Crystal & System & Method & Remark & Axial ⁹¹Zr hyperfine coupling b (A∥ = a + 2b) [MHz] \\
\hline
m-O$_{2}$Zr & pair made of the H interstitial and a N dopant on an O site, charge -1, spin 1/2, on the O site with 3 Zr at a mean 2.09 Å, about C1 symmetry, nucleus: Zr with 7 O at 2.09 to 2.27 Å, 3.3 Å from the atom with the most spin & PBEsol on HSE06 geometries & hardly checked against measurements for such a metal; this charge is never the stable one; the orbital term is left out, and may be large; the isotropic part lacks core polarization & -5.72 \\